DFT results

With DSH, we obtain for CsLiZnTe2 (I-4m2) a calculated bandgap of 3.1 eV.
With DFT-LDA, we obtain for HfTiNi3W (R3m) a calculated bandgap of 0.0 eV.
Calculations on ScZr2MgN (P4/mmm) (+0.8% (001) biaxial strain) with HSE yield a calculated bandgap of 0.0 eV.
With vdW-DF-cx, we obtain for Pd2Cu2InSn (I4mm) (-0.8% (110) biaxial strain) a calculated bandgap of 0.0 eV.